A substitutional Hf impurity at the Ca site in Ca2 Pt9 Sr1 in C2/m (1 in 6) was studied in DFT-HSE06, where its DOS near EF (about ±0.4 eV) equals 0.451 states/eV per atom.
Within HSE12s, the (110) face of Co1 Fe5 Ni4 in P4/mmm (3.5 Å film) is found to have a computed band-gap energy of 0.00 eV.